DFT results

Crystal & Case & Method & Remark & Shift in adsorption energy vs. the clean surface (positive if weaker) [eV] \\
\hline
Ru(cymene)(chd) adsorbed on Ru(0001) precovered with 7.5 O per nm² & 1.59 nm² cell, chd: 1,3-cyclohexadiene, cymene: p-cymene & r2SCAN+rVV10//rev-vdW-DF2 & the same calculation in rev-vdW-DF2 missed its lab check on clean surfaces; includes a transfer of charge that depends on the cell, and is probably overstated; it binds differently on the clean surface & 0.83 \\
atomic O adsorbed on Mo(321) precovered with 13.2 O per nm² & 1.67 nm² cell & r2SCAN+rVV10//rev-vdW-DF2 & the same calculation in rev-vdW-DF2 missed its lab check on clean surfaces; the layer rearranges into a lower form than its reference; the clean surface's cell may differ in width & -0.02 \\